DFT results

[BLYP] molybdenum oxydichloride (MoOCl2) (No. 12) (remark: it relaxed far from the starting structure): spin moment of Mo = 0.00 μB